First-principles data

At the DFT (PBEsol) level, interstitial K in bixbyite In2O3 (space group Ia-3) (in the lowest form on its migration path) (remark: a rival form or path lies close; not checked against measurements) shows a relaxation volume in charge state +1 with the Fermi level at the valence band maximum of 19.9 Å³ and a trace of the relaxation volume tensor for q = +1, E<sub>F</sub> at the CBM of 25.2 Å³. At the r2SCAN meta-GGA level, an In atom (neighbours O at 2.04, 2.04, 2.14, 2.15 and 2.31 Å; nearest metal Ga at 2.84 Å; 2.7 Å from the defect) at interstitial H (charge +1; as a hydroxyl; nearest metals Ga at 2.4 Å, Ga at 2.6 Å, In at 2.7 Å, In at 2.8 Å and In at 2.8 Å) in amorphous InGaZnO4 (remark: such values missed their lab check, which had only other elements; a learned potential made the glass) shows a ¹¹⁵In quadrupolar coupling constant C_Q of 228 MHz and a η<sub>Q</sub> of 0.66. According to r2SCAN+rVV10, Ca and Zr co-doped wurtzite AlN (16.7% and 16.7% of cation sites, respectively) ((0001) film at +1% biaxial strain, one quasi-random Al32Ca8Zr8N48 cell) has an effective CN of Al of 3.9, a mean bond length of aluminum atoms of 1.918 Å, an effective CN of Ca of 4.1, a mean bond length of calcium atoms of 2.292 Å, an effective CN of Zr of 4.0 and a mean bond length of zirconium atoms of 2.074 Å. According to RPBE + Boltzmann transport with electron-phonon scattering, intermetallic MgHg<sub>2</sub> (space group I4/mmm) (remark: the same calculation in r2SCAN missed its lab check on Hall coefficients for a constant mean free path; may not be converged) has an ordinary R<sub>H</sub> at 295 K (H ∥ a, low-field limit, negative if electron-like) of -1.65 ×10⁻¹⁰ m³/C, an ordinary weak-field Hall coefficient at 295 K with the field along the c axis (negative for electron-like carriers) of -1.27 ×10⁻¹⁰ m³/C, a low-field ordinary Hall constant at 295 K, averaged over field directions (positive if hole-like) of -1.52 ×10⁻¹⁰ m³/C and a Hall mobility μ<sub>H</sub> limited by electron-phonon scattering (T = 295 K, from orientationally averaged quantities) of 6.6 cm²/Vs.